Al1 Sc1 Ti1 Zr1 (space group P4/nmm), neutral missing Zr atom, 32-atom cell, from the pure elements by DFT-HSE06 (remark: doubtful: it includes the strain energy of another functional's geometry) -> defect formation energy 2.74 eV
Al4 Ga1 In3 Sb8 (space group Pm) by MACE-MPA-0 (machine-learned potential) -> volume 32.1 Å³/atom
N3 Ti2 Zr1 (space group P-3m1), P on the N site (site 4 of 4), 1 in 24 by DFT-r2SCAN -> substitution energy 4.35 eV
In1 Pd2 Sr1 (space group P63/mmc), (11-20) surface, 9.2 Å film by GAM (remark: doubtful: it includes the strain energy of another functional's geometry) -> surface energy 0.62 J/m2
Hf4 S1 Se9 Zr1 (space group P3m1), neutral Zr on the Hf site (site 3 of 4), 45-atom cell by HSE06+D3(BJ) -> theoretical widest gap near the Fermi level 1.061 eV, theoretical gap between filled and empty levels 1.061 eV
CdZnS2 (space group Pmm2), neutral Zn vacancy (site 1 of 2), 24-atom cell by DD-r2SCANH (remark: doubtful: the moment doesn't fit the electron count, so bands are partly filled on this k-mesh) -> theoretical widest gap near the Fermi level 1.694 eV, theoretical gap between filled and empty levels 0.000 eV, net spin moment of the cell 1 μB, largest spin moment on one atom 0.299 μB
Ba2 O6 Sn1 Ti1 (space group Amm2), neutral interstitial Ba, 30-atom cell by DFT-HSE06 (remark: doubtful) -> theoretical widest gap near the Fermi level 1.264 eV
Al3 In5 P8 (space group C2/m) by PET-OMat-S (machine-learned potential) -> bulk modulus 65 GPa
Al2 La1 Mg1 Pt2 (space group P-3m1) by MACE-MPA-0 (machine-learned potential) -> energy of formation -0.97 eV/atom
Hf4 S4 Se6 Zr1, Sb on the Se site (site 4 of 6) in a sheet, 8.33% Sb by DFT-r2SCAN -> height between the outermost atoms 3.651 Å, mean distance from the doped site to its 3 nearest neighbours 2.935 Å, change in area per atom -0.448 %
Au3 Ga2 Pd3 (space group P-62m), Li on the Pd site, 1 in 9 by r2SCAN+rVV10 -> substitution energy -0.10 eV
As1 Cs1 Zn1 (space group C2/m), Sn on the As site, 1 in 12 by DFT-PBEsol -> substitution energy 1.32 eV
Cu1 In1 Sn1 (space group P4/nmm), neutral Cu on the In site, 24-atom cell, from the pure elements by DFT-PBEsol -> defect formation energy 0.79 eV
Bi1 Fe2 O6 Sc1 (space group Amm2), neutral Sc on the Fe site, 30-atom cell by DFT-HSE06 (remark: not the ground state) -> theoretical widest gap near the Fermi level 2.775 eV, theoretical gap between filled and empty levels 2.775 eV, net spin moment of the cell 25 μB, largest spin moment on one atom 3.953 μB
Cu1 In2 Mn1 S4 (space group I-42m), Re on the Mn site, 1 in 4 by TASK -> density of states within about 0.4 eV of the Fermi level 0.270 states/eV per atom, spin polarisation near the Fermi level -25.42 %, net spin moment of the cell 15.48 μB, largest spin moment on one atom 4.439 μB
Ir1 Pt1 (space group P4/nmm), (100) surface, 8.2 Å film by vdW-DF3-opt2 -> work function 5.50 eV